## ZnGeN2 (I-42d), (110) surface, 9.6 Å film
WC results
remark: doubtful: it includes the strain energy of another functional's geometry
surface formation energy: 1.85 J/m^2

## trigonal TiNb3C2P2 (P3m1), (11-20) facet, 8.1 Å thick film
LDA results
remark: doubtful: it includes the strain energy of another functional's geometry
surface formation energy: 3.02 J/m^2

## monoclinic Ag4Cu (C2/c), (001) facet, 6.9 Å thick film
MEAM (force field) results
surface formation energy: 0.80 J/m^2

## monoclinic MgTl2Cl4 (C2/m), (001) facet, 15.1 Å thick film
PBEsol results
surface formation energy: 0.10 J/m^2

## tetragonal W2Co (I4/mcm), (101) facet, 5.5 Å thick film
EAM (force field) results
surface formation energy: 2.68 J/m^2

## tetragonal CaPt2Ga2 (P4/nmm), (100) facet, 8.2 Å thick film
r2SCAN+rVV10 results
surface formation energy: 1.38 J/m^2

## orthorhombic Pt5NiGeSi2 (Amm2), (010) facet, 17.3 Å thick film
r2SCAN results
surface formation energy: 1.57 J/m^2

## rhombohedral TaNbC2 (R3m), (11-20) facet, 9.3 Å thick film
HSE06 results
remark: doubtful: it includes the strain energy of another functional's geometry
surface formation energy: 3.63 J/m^2

## rhombohedral NiCu3Al3 (R3m), (11-20) facet, 4.0 Å thick film
r2SCAN results
surface formation energy: 1.63 J/m^2

## hexagonal ZrTiGe (P-62m), (10-10) facet, 6.1 Å thick film
PET-MAD-S 1.6 (machine-learned potential) results
surface formation energy: 2.16 J/m^2

## orthorhombic ScPdSi (Pnma), (001) facet, 3.7 Å thick film
HSE06 results
remark: doubtful: it includes the strain energy of another functional's geometry
surface formation energy: 1.75 J/m^2

## Pt5PdCu6 (P2/m), (001) surface, 6.5 Å film
PBEsol results
surface formation energy: 1.73 J/m^2

## tetragonal Cs2OsCl5Br (I4mm), (100) facet, 3.6 Å thick film
SevenNet-l3i5 (machine-learned potential) results
surface formation energy: 0.08 J/m^2

## orthorhombic Fe11Si (Cmmm), (010) facet, 5.9 Å thick film
r2SCAN results
surface formation energy: 2.69 J/m^2

## tetragonal Cu8Se (I4/mmm), (100) facet, 7.8 Å thick film
PBEsol results
surface formation energy: 1.29 J/m^2

## monoclinic FeCoPt2 (Cm), (010) facet, 8.0 Å thick film
HSE06 results
remark: doubtful: it includes the strain energy of another functional's geometry
surface formation energy: 1.93 J/m^2

## tetragonal YB2C2 (I4/mcm), (101) facet, 8.5 Å thick film
optB86b-vdW results
remark: doubtful: it includes the strain energy of another functional's geometry
surface formation energy: 1.94 J/m^2

## monoclinic InSnI3 (C2/m), (001) facet, 11.6 Å thick film
r2SCAN-L results
remark: doubtful: it includes the strain energy of another functional's geometry
surface formation energy: 0.05 J/m^2

## monoclinic Mg2PtAg3O6 (C2/m), (100) facet, 7.6 Å thick film
r2SCAN results
surface formation energy: 1.05 J/m^2

## tetragonal CuGa2Te4 (I-42m), (101) facet, 15.5 Å thick film
r2SCAN results
surface formation energy: 0.43 J/m^2

## tetragonal Ba2VS4 (I4/mmm), (001) facet, 15.6 Å thick film
HSE06 results
remark: doubtful: it includes the strain energy of another functional's geometry
surface formation energy: 0.19 J/m^2

## monoclinic Ba2Ir3O8 (C2/m), (110) facet, 16.7 Å thick film
LDA results
remark: doubtful: it includes the strain energy of another functional's geometry
surface formation energy: 1.08 J/m^2

## tetragonal LaZn3Si (I4mm), (100) facet, 8.3 Å thick film
BEEF-vdW results
remark: doubtful: it includes the strain energy of another functional's geometry
surface formation energy: 1.14 J/m^2

## cubic PtCu3 (Pm-3m), (111) facet, 4.2 Å thick film
AM05 results
surface formation energy: 2.06 J/m^2

## tetragonal Sr3Ti2O6 (I4/mmm), (101) facet, 7.6 Å thick film
PET-OMat-S (machine-learned potential) results
surface formation energy: 0.71 J/m^2

## cubic BaSnF6 (Fm-3m), (001) facet, 13.6 Å thick film
PBEsol results
surface formation energy: 0.24 J/m^2

## rhombohedral Sc4RhAu2Ag (R-3m), (11-20) facet, 4.7 Å thick film
r2SCAN results
surface formation energy: 1.19 J/m^2

## tetragonal Co3Zn (P4/mmm), (110) facet, 3.6 Å thick film
PBEsol results
surface formation energy: 2.36 J/m^2

## tetragonal Fr2RbNbTe4 (I-42m), (100) facet, 9.2 Å thick film
BEEF-vdW results
remark: doubtful: it includes the strain energy of another functional's geometry
surface formation energy: 0.16 J/m^2

## monoclinic Sc4SbBi3 (P2/c), (110) facet, 10.6 Å thick film
r2SCAN+SOC results
surface formation energy: 0.81 J/m^2

## cubic Ta2Co6B (Fm-3m), (111) facet, 8.5 Å thick film
PBEsol results
surface formation energy: 2.90 J/m^2

## rhombohedral Mg2Sc2Ag3 (R-3m), (0001) facet, 7.1 Å thick film
HSE06 results
remark: doubtful: it includes the strain energy of another functional's geometry
surface formation energy: 0.72 J/m^2